Computed values

When the gas-phase dissociative electron attachment e⁻ + Ta(SiMe3)F4 → TaF4 + SiMe3⁻ is calculated with r2SCAN-D4//ωB97X-D3(BJ) (remark: not checked against measurements), the thermochemical reaction threshold ΔE(0 K) is 1.73 eV.
We ran r2SCAN+rVV10 on wurtzite Al₀.₇₅Sc₀.₂₅N with Hf on 8.33% of the cation sites and C on 8.33% of the anion sites (zero pressure, single Al₃₂Sc₁₂Hf₄C₄N₄₄ SQS realization, uniform (no nucleation or domain walls) switching through the layered hexagonal structure) and found that its cell volume per cation at the saddle point is 22.21 Å^3, its c/a ratio at the transition state is 1.263 and its calculated energy gap (at the transition state) is 1.52 eV.
We ran optB88-vdW//rev-vdW-DF2 on the decomposition of surface-bound P2 to 2 surface-bound phosphorus atoms on the Mo(110) facet (remark: not checked against measurements) and found that its ΔE_rxn (species adsorbed separately) is -1.40 eV.
When CH₃C(N)NCO* → CH₃CN* + NCO* on Cu(111) is calculated with optB88-vdW//rev-vdW-DF2 (remark: not checked against measurements), the ΔE_rxn (species adsorbed separately) is -0.15 eV.
When nickel at an interstitial site (Niᵢ) in 4H-SiC (4H polytype, charge +1, spin 1/2, about Cs symmetry, nucleus: Ni with 4 C at 1.90 to 2.07 Å and 6 Si at 2.22 to 2.37 Å, part of the defect and with the most spin) is calculated with PBEsol on HSE06 geometries (remark: transition-metal guests' couplings missed their lab check; the orbital term is left out, and may be large), the dipolar hyperfine parameter T for ⁶¹Ni (A∥ = A_iso + 2T) is 28.4 MHz.
When Si nitride Si-N scission by H₃PO₄ (Si(NH₂)(OH)₂-NH₂ cluster, aqueous phase) (3 additional explicit H₂O, etchant at 1 mol L⁻¹, associative reaction path) is calculated with ωB97M-V/SMD//B3LYP-D4 (remark: this method missed its lab check), the relative electronic energy of the pre-reactive complex (separated reactants set to zero) is -91.8 kJ/mol, the electronic energy of transition state 1 (silicon–oxygen bond formation) referenced to the infinitely separated reactants is -68.3 kJ/mol, the electronic energy of intermediate 1 (adduct) referenced to the infinitely separated reactants is -114.5 kJ/mol, the electronic energy of the second saddle point (2 H transferred) relative to the separated-reactant asymptote is -85.2 kJ/mol, the Eel(INT2, adduct) − Eel(separated reactants) is -159.4 kJ/mol and the electronic energy change from the separated reactants to transition state 3 (Si-N bond dissociation) is -107.2 kJ/mol.
When an O atom (bonded to 3 Ga; 2.67 Å from the defect) (the lower in shift of 2 such) at an O vacancy holding two H (charge 0; as two H on metals; the missing O was bonded to 3 Ga; nearest metals Ga at 1.8 Å, Ga at 1.8 Å, Ga at 2.5 Å, Ga at 3.1 Å and Ga at 3.5 Å) in amorphous Ga2O3 is calculated with r2SCAN (remark: not checked against measurements; a learned potential made the glass; with the core hole its sign may differ), the O 1s XPS binding energy shift (initial-state approximation) referenced to the mean of all O sites in the defect-free film is -0.36 eV and the O 1s binding energy shift in the initial-state approximation, relative to the same atom without the defect is -0.57 eV.
We ran ωB97X-D3(BJ) on HfF₄ + SiH₄ → Hf(SiH₃)F₃ + HF (silylation, gas phase) and found that its Hf–Si internuclear separation for the new bond in the first-listed product is 2.71 Å, its MBO(Hf–Si) for the new bond in the first product is 0.93, its first product's Hirshfeld charge on hafnium is 0.89 e, its d(H–F) of the new bond in the second product is 0.93 Å and its Mayer bond order (MBO) of the newly formed H–F bond in the second product is 0.97.